Calculated properties

PBE+D3(BJ) gives SnPtS2Se2 (Pm) a lattice constant a of 5.348 Å, a lattice constant b of 3.721 Å, a lattice constant c of 6.405 Å, a density of 6.981 g/cm³, a mean distance to the nearest neighbour of 2.482 Å and a β of the conventional cell of 90.91 °. DFT (PBEsol) gives NbRuCo2 (Pmm2) (+1% uniaxial deformation along [100]) a lattice constant a of 3.722 Å, a lattice constant b of 3.672 Å, a lattice constant c of 10.99 Å, a density of 10.34 g/cm³, a mean distance to the nearest neighbour of 2.570 Å and a shortest distance from Nb to its first shell of neighbours of 2.531 Å.